PdAu₂AgIn₂ (R3m) by PET-OMat-S (machine-learned potential) → ΔH_f -0.14 eV/atom
HfBr₂I₂ (Cmmm) by RPA@r2SCAN → ΔH_f -1.39 eV/atom
ScMn₂Al₅ (I4/mmm) by SevenNet-0 (machine-learned potential) → ΔH_f -0.35 eV/atom
ordered Rb₀.₅K₀.₅CuH₂ (F-43m) by r2SCAN-L → ΔH_f -0.15 eV/atom
Mo2Se (P-3m1) by LDA (remark: doubtful: it includes the strain energy of another functional's geometry) → ΔH_f 0.16 eV/atom
HfPt₂Se₆ (C2/m) by rev-vdW-DF2 → ΔH_f -0.65 eV/atom
LiCd₂GaS₄ (I-42m) by MACE-MPA-0+D3(BJ) (machine-learned potential) → ΔH_f -0.91 eV/atom
Sr₅Bi₂OSe (P4/mmm) by PBEsol+D3(BJ) (remark: doubtful: it includes the strain energy of another functional's geometry) → ΔH_f -1.65 eV/atom
Y₃CoGaS₇ (P6₃), spins ferromagnetic by r²SCAN → ΔH_f -1.76 eV/atom
Ca₃PdCu (P2₁/m) by PBEsol → ΔH_f -0.33 eV/atom
Y₂AuPd₃ (P4mm) by r²SCAN → ΔH_f -0.85 eV/atom
C₅H₁₂Se₄ (I-4) by SCAN (remark: doubtful: it includes the strain energy of another functional's geometry) → ΔH_f -0.05 eV/atom